r²SCAN run on Y₂RuPdAl₄ (Amm2) finished: volume-normalized absorption cross section of a small nanosphere in water (400–700 nm) = 19 μm²/μm³, volume-normalized absorption cross section of a small nanosphere in water (700–1350 nm) = 5.9 μm²/μm³
r2SCAN+rVV10 run on BaGa₂ZrCl₈ (P2/m) finished: NN Zr–Cl separation = 2.43 Å, NN Ga–Cl separation = 2.80 Å, NN Ba–Cl separation = 3.06 Å